{"compound": "In2Al2N3P", "space_group": "Pm, no. 6", "system": "V_P^{×} (next to 2 Al and 2 In), calculated in a cell of 32 atoms", "method": "HSE06", "computed widest DOS gap near the Fermi level EF [eV]": 0.662, "computed highest occupied to lowest unoccupied eigenvalue gap [eV]": 0.000}
{"compound": "manganese hexafluorotitanate", "space_group": "Fm-3m, no. 225", "system": "(001) slab, 7.9-Å-thick slab", "method": "r2SCAN+rVV10", "surface energy γ [J m⁻²]": 0.34}
{"compound": "Cr8Ru", "space_group": "I4/mmm, no. 139", "system": "(110) slab, 6.0-Å-thick slab", "method": "PBEsol", "remark": "doubtful", "net magnetization [μB per atom]": 0.01}
{"compound": "CmPd3", "space_group": "Pm-3m, no. 221", "system": "(111) slab, 7.1-Å-thick slab", "method": "LDA", "remark": "not the ground state", "DOS within ~0.2 eV of EF [states/eV per atom]": 0.419, "spin polarisation near the Fermi level [%]": 5.83, "maximum local spin moment [μB]": 6.617}
{"compound": "Na2CaBr4", "space_group": "C2/m, no. 12", "method": "PET-OMat-S (machine-learned potential)", "volume [Å³ per atom]": 31.7}
{"compound": "MgLa3Pt2AuIn2", "space_group": "Amm2, no. 38", "system": "(110) slab, 8.0-Å-thick slab", "method": "HSE06", "computed Eg [eV]": 0.00}
{"compound": "V4GaC2", "space_group": "Cmcm", "system": "Cd substituting for Ga, 1 in 6", "method": "optPBE-vdW", "remark": "doubtful: it includes the strain energy of another functional's geometry", "substitutional energy [eV]": 1.79}
{"compound": "Cd5SeTe4", "space_group": "I-4m2, no. 119", "system": "Cd_i^{×}, calculated in a cell of 30 atoms", "method": "LAK", "computed highest occupied to lowest unoccupied eigenvalue gap [eV]": 0.000}
{"compound": "Au6GeBi2", "space_group": "P-3m1, no. 164", "system": "(10-10) slab, 10.1-Å-thick slab", "method": "HSE06", "work function φ [eV]": 4.59}
{"compound": "MgHgZnS3", "space_group": "P3m1, no. 156", "system": "V_Zn^{×} (site 2 of 2), calculated in a cell of 48 atoms", "method": "r2SCAN", "remark": "doubtful: the moment doesn't fit the electron count, so bands are partly filled on this k-mesh", "net spin magnetic moment per cell [μB]": 1.556, "maximum local spin moment [μB]": 0.273}
{"compound": "NbCrSi", "space_group": "P-62m, no. 189", "system": "(10-10) slab, 11.4-Å-thick slab", "method": "HSEsol", "DOS within ~0.2 eV of EF [states/eV per atom]": 0.289, "spin polarisation near the Fermi level [%]": -39.86, "maximum local spin moment [μB]": 2.908}
{"compound": "Sn2Ge2BSi7", "space_group": "P1, no. 1", "system": "middle dopant–dopant configuration", "method": "LDA", "remark": "doubtful: the reference from which the result counts may be unsound", "pair association energy (negative favors association) [eV]": 0.154}
{"compound": "Ta2Nb2CN", "space_group": "P3m1, no. 156", "method": "PBEsol", "formation energy per atom [eV per atom]": -0.79}
{"compound": "thallium gallium disulfide", "space_group": "I222, no. 23", "method": "LDA", "volume [Å³ per atom]": 21.8}
{"compound": "ZrAgZn2", "space_group": "Fm-3m", "system": "(110) surface, 11.3 Å film", "method": "HSE06", "computed Eg [eV]": 0.00}
{"compound": "Ag2SiTe3", "space_group": "Imm2, no. 44", "system": "(010) slab, 6.5-Å-thick slab", "method": "HSEsol+SOC", "computed Eg [eV]": 0.25}
{"compound": "Cs2MnSnTe4", "space_group": "Fddd, no. 70", "system": "(001) slab, 6.3-Å-thick slab", "method": "HSE06", "CBM depth below vacuum [eV]": 2.86}
{"compound": "CaMgPt2Al", "space_group": "I-4m2, no. 119", "system": "(100) slab, 12.3-Å-thick slab", "method": "LDA", "computed Eg [eV]": 0.00}
{"compound": "La2AlGaO6", "space_group": "P2_1/c, no. 14", "method": "PBEsol", "static k value": 27.1}
{"compound": "Sc3Ni8In", "space_group": "P3m1, no. 156", "system": "V_Ni^{×} (site 1 of 4), calculated in a cell of 36 atoms", "method": "PBEsol", "DOS within ~0.4 eV of EF [states/eV per atom]": 0.817}
{"compound": "TiAu2Zn2", "space_group": "Cmcm, no. 63", "method": "r2SCAN+SOC", "volume [Å³ per atom]": 15.8}
{"compound": "WTiC2", "space_group": "Pmm2", "system": "neutral C vacancy (next to 4 Ti and 2 W), 32-atom cell, from the pure elements", "method": "HSE06", "remark": "doubtful: it includes the strain energy of another functional's geometry", "E_form [eV]": 0.32}
{"compound": "Sr2PdGe2", "space_group": "C2/m, no. 12", "system": "(010) slab, 8.8-Å-thick slab", "method": "r2SCAN", "work function φ [eV]": 2.92}
{"compound": "Ag4CdHgBr8", "space_group": "Amm2, no. 38", "method": "M06", "computed Eg [eV]": 3.21}
{"compound": "beta-sodium borohydride", "space_group": "P4_2/nmc, no. 137", "method": "PBEsol", "formation energy per atom [eV per atom]": -0.34, "experimental value": "NaBH4 (Fm-3m): formation enthalpy -191.84 kJ/mol (single crystal, 298.15 K, solution calorimetry)"}
{"compound": "SrZn2In", "space_group": "R3m, no. 160", "system": "V_Zn^{×} (6-fold site), 32-atom host supercell, chemical potentials taken from the elemental phases", "method": "r2SCAN+D3(BJ)-ATM", "E_form [eV]": 0.93}
{"compound": "sodium hexachlorozirconate", "space_group": "R-3, no. 148", "method": "r2SCAN+D3(BJ)", "remark": "doubtful", "effective mass of electrons [m0]": 3.49}
{"compound": "Sr2Ca2La4In7Sn", "space_group": "R-3m", "system": "far pair", "method": "optB88-vdW", "DOS within ~0.4 eV of EF [states/eV per atom]": 0.694}
{"compound": "Pb2SeTe", "space_group": "Pmn2_1, no. 31", "system": "(100) slab, 4.5-Å-thick slab", "method": "PBEsol", "CBM depth below vacuum [eV]": 3.53}
{"compound": "K2SiAs2", "space_group": "Ibam, no. 72", "method": "HSE06", "computed widest DOS gap near the Fermi level EF [eV]": 1.737, "computed highest occupied to lowest unoccupied eigenvalue gap [eV]": 1.737}
{"compound": "Pt2Pd7", "space_group": "P-62m, no. 189", "system": "V_Pt^{×}, Pd-rich environment, 27 atoms per supercell", "method": "r2SCAN+SOC", "remark": "doubtful: it includes the strain energy of another functional's geometry", "E_form [eV]": 1.38}
{"compound": "aluminum", "space_group": "P4_132, no. 213", "system": "(001) slab, 6.9-Å-thick slab", "method": "PBEsol", "DOS within ~0.2 eV of EF [states/eV per atom]": 0.527}